First-principles data

Calculations on a gain peak (mostly the antisymmetric C-H stretch of CH3 bonded to C) in the infrared difference spectrum (after less before, reacting groups only, field normal to the surface, 20 cm-1 line width) of the step O-H* + Hf(NEt2)4 → O-Hf(NEt2)3* + HNEt2 on α-cristobalite SiO2(101) with 4.9 single silanols per nm² (1.6 nm² cell) with r²SCAN+rVV10 (remark: such values missed their lab check in r2SCAN+rVV10; the product may have lower forms) yield a harmonic vibrational frequency of 3087 1/cm.